formula; space group; system; functional; result
Al2 As1 Ga1 P2; No. 156; biaxially strained by +3% in the (10-10) plane; DFT (PBE); mean atomic volume 22.7 Å³/atom
hafnium zirconium titanium nitride HfZrTiN3; No. 164; ordered P-3m1 structure with 0% unlike-atom pairs; DFT (PBE); density of states N(E) averaged over approximately E_F ± 0.4 eV 0.338 states/eV per atom
molybdenum selenide MoSe2; -; nanosheet, both in-plane lattice constants changed by +2%; revPBE; "strain energy 9.523 meV atom⁻¹; avg. in-plane σ_2D (tension > 0) 2.401 N/m"
NiAs-type MoN; -; -; DFT (PBE); "density of states N(E) averaged over approximately E_F ± 0.2 eV 0.814 states/eV per atom; Fermi velocity averaged over the Fermi surface 3.582 10⁵ m/s"
Ga2TiO5; C2/c; -; PBE0; computed electronic band gap 4.74 eV
aluminum indium arsenide Al3InAs4; No. 215; -; GFN1-xTB (tight binding); mean atomic volume 22.6 Å³/atom
cadmium mercury sulfide CdHgS2; No. 160; biaxially strained by -2.4% in the (0001) plane; Stillinger-Weber (force field); "strain energy 11.70 meV atom⁻¹; direction-averaged in-plane stress σ_ip (positive for tension) -3.225 GPa"
scandium indium aluminum nitride ScInAlN3; No. 164; ordered P-3m1 structure with 17% unlike-atom pairs; PET-OMAD-S (machine-learned potential); mean atomic volume 10.6 Å³/atom